Within ωB97M-V//ωB97X-D3(BJ), the gas-phase dissociative electron attachment e⁻ + SiMe3(NHMe) → SiMe3 + NHMe⁻ (remark: not checked against measurements) is found to have a thermochemical reaction threshold ΔE(0 K) of 4.03 eV. a coherent epitaxial Ag layer on the clean WC(0001) surface with W as the outermost substrate layer was studied in RPBE (remark: the same calculation in r2SCAN+rVV10 missed its lab check on wetting), where its energy per atom to add ML 1, referenced to strain-free bulk metal (negative if wetting) equals -0.37 eV, its differential formation energy per atom of monolayer 2 (reference: unstrained bulk metal) equals -0.05 eV, its differential formation energy per atom of monolayer 3 (reference: unstrained bulk metal) equals -0.06 eV, its Δγ = (EML/sub − E_sub − N E_bulk)/A equals -0.81 J m⁻² and its average energy per atom to desorb the whole first monolayer as free atoms equals 2.38 eV. ZrO2:La (Pca2₁, 6.25% cation-site substitution, 1.56% of O sites vacant for charge balance) ((111) film, +1% biaxial strain, one Zr30La2O63 SQS) was studied in r2SCAN+rVV10, where its mean Born dynamical charge of La equals 4.30 e, its mean Born dynamical charge of Zr equals 5.35 e and its mean Born dynamical charge of O equals -2.68 e. Within PBEsol on HSE06 geometries, a Ni(i) center in gallium mononitride (GaN) (+2 charge state, spin-1, near-C_3v symmetry) is found to have a total spin population on the Ga atoms of 0.09 electrons, a total spin population on the N atoms of 0.66 electrons and a total spin population on the Ni atoms of 1.25 electrons.